Q: What does r2SCAN on HSE06 geometries give for interstitial Ti in wurtzite GaN (P63mc) (charge +2, spin 1, about C3v symmetry, nucleus: Ga with 4 N at 1.82 to 2.12 Å and 1 Ti at 2.34 Å, 2.34 Å from the atom with the most spin, mean of 3 alike) (remark: the isotropic part lacks core polarization; in a test radical the isotropic part was over 25% off the all-electron value)?
A: The Fermi contact term for ⁶⁹Ga is 56.3 MHz and the axial hyperfine coupling constant b of ⁶⁹Ga (with A∥ = a + 2b) is 8.63 MHz.